First-principles data

compound  space group  system  method  remark  specific surface energy [J/m2]
(0001) Au$_2$In$_3$ surface  P6$_3$/mmc  d$_{slab}$ = 13.2 Å  DFT-PBEsol  -  0.71
(010) BaLaNO surface  Pca2$_1$  d$_{slab}$ = 8.6 Å  DFT-PBEsol  -  0.42
(101) ordered W$_{0.1}$Mo$_{0.9}$ surface  P4/mmm  d$_{slab}$ = 9.2 Å  EAM (force field)  -  2.57
(001) RuPd$_2$NiGe$_2$ surface  P4$_2$/nmc  d$_{slab}$ = 6.4 Å  DFT (r2SCAN)  -  1.32
SbPS4  C2221  (110) surface, 10.9 Å film  hybrid DFT (HSE06)  doubtful: the cells may differ in a second way, such as a distortion that only some of them made, so their differences needn't come from the stated change  -0.20
(110) Pt$_4$PdZn$_5$ surface  P4/mmm  d$_{slab}$ = 8.0 Å  hybrid DFT (HSE06)  doubtful: it includes the strain energy of another functional's geometry  1.66
(100) NaAlSi surface  P4/nmm  d$_{slab}$ = 10.3 Å  DFT (r2SCAN)  -  0.72
(0001) Ta$_2$Co$_3$Au$_2$ surface  R-3m  d$_{slab}$ = 13.3 Å  DFT (LDA)  doubtful: it includes the strain energy of another functional's geometry  1.67
(100) Ti$_2$Al$_3$ surface  I4/mmm  d$_{slab}$ = 5.6 Å  DFT (r2SCAN)  -  1.56
(11-20) Ni$_3$Ag$_3$Sn$_2$ surface  R-3m  d$_{slab}$ = 8.7 Å  hybrid DFT (HSE06)  doubtful: it includes the strain energy of another functional's geometry  1.03
(11-20) Co$_3$PdNi$_2$ surface  P3m1  d$_{slab}$ = 6.3 Å  EAM (force field)  -  1.99
(110) ordered La$_2$AsTe$_{0.5}$S$_{0.5}$ surface  Imma  d$_{slab}$ = 9.2 Å  hybrid DFT (HSE06)  doubtful: it includes the strain energy of another functional's geometry  0.52
(001) Hf$_6$MnZn$_5$ surface  Immm  d$_{slab}$ = 13.7 Å  DFT-PBEsol  -  1.90
(110) YRhPdZn surface  F-43m  d$_{slab}$ = 9.1 Å  DFT-PBEsol  -  1.20
ZrNi3Ge2  P63/mmc  (10-10) surface, 10.3 Å film  MACE-MPA-0 (machine-learned potential)  -  1.65
(311) L12 Pu$_3$Ga surface  -  d$_{slab}$ = 5.4 Å  DFT-PBEsol  not the ground state  1.39
(001) V$_3$Ru surface  Cmcm  d$_{slab}$ = 10.4 Å  DFT (r2SCAN)  -  3.07
(10-10) Ca$_3$PdGa$_3$Ge$_2$ surface  P-62m  d$_{slab}$ = 17.9 Å  r2SCAN+SOC  -  1.00
(100) MgInAl surface  P4/nmm  d$_{slab}$ = 10.8 Å  SevenNet-0 (machine-learned potential)  -  0.49
(101) Sr$_4$SnP surface  P4/mmm  d$_{slab}$ = 13.1 Å  DFT-PBEsol  -  0.45
(11-20) NaTl$_2$CrCl$_6$ surface  P-3m1  d$_{slab}$ = 13.8 Å  AM05  doubtful: it includes the strain energy of another functional's geometry  0.08
(110) MoRh surface  P4/mmm  d$_{slab}$ = 9.6 Å  DFT (r2SCAN)  -  3.08
(101) NbV$_5$W$_4$ surface  P4/mmm  d$_{slab}$ = 12.0 Å  N12  doubtful: it includes the strain energy of another functional's geometry  3.34
(10-10) Y$_3$RuAl$_3$Sn$_2$ surface  P-62m  d$_{slab}$ = 6.2 Å  vdW-DF2  doubtful: it includes the strain energy of another functional's geometry  0.85